alpha-thorium(110), 10.5 Å thick by PET-OMat-S (machine-learned potential) -> surface energy 1.1 J/m2
CaBe2Ge2-type Ni2P2Th(100), 10.2 Å thick by MACE-MPA-0 (machine-learned potential) -> surface energy 1.2 J/m2
Fe2B (diiron boride) in I4/mcm, no. 140, (101) surface, 6.4 Å thick by r2SCAN meta-GGA (remark: doubtful: it includes the strain energy of another functional's geometry) -> surface energy 2.6 J/m2
Co2Fe5(110) in C2/m, no. 12, 11.5 Å thick by PET-OMat-S (machine-learned potential) -> surface energy 2.6 J/m2
orthorhombic AIS(110), 10.6 Å thick by PW91 (remark: doubtful: it includes the strain energy of another functional's geometry) -> surface energy 0.4 J/m2
AlB2-type titanium diboride(11-20), 10.6 Å thick by DFT-LDA (remark: doubtful: it includes the strain energy of another functional's geometry) -> surface energy 4.8 J/m2
Si2YbZr(010) in Amm2, no. 38, 4.1 Å thick by MACE-MPA-0 (machine-learned potential) -> surface energy 1.4 J/m2
Na5Cl3Br2 in C2/m, (100) surface, 13.6 Å film by MACE-MPA-0+D3(BJ) (machine-learned potential) -> surface energy 0.4 J/m2
AgBiAsI in P3m1, (11-20) surface, 4.3 Å film by WC (remark: doubtful: it includes the strain energy of another functional's geometry) -> surface energy 0.4 J/m2
TiW2 in Fmmm, (100) surface, 4.7 Å film by r2SCAN meta-GGA (remark: doubtful: it includes the strain energy of another functional's geometry) -> surface energy 3.3 J/m2
K2TiF6 (potassium fluorotitanate) in P-3m1, no. 164, (10-10) surface, 15.1 Å thick by PET-MAD-S 1.6 (machine-learned potential) -> surface energy 0.3 J/m2
MnP-type nickel germanide(100), 5.3 Å thick by PET-OMat-S (machine-learned potential) -> surface energy 1.5 J/m2